DFT results

| Crystal | Space group | Functional | Volume [A^3/atom] |
|---|---|---|---|
| Cd2 O8 Zr3 | C2/m, no. 12 | HSE06 | 14 |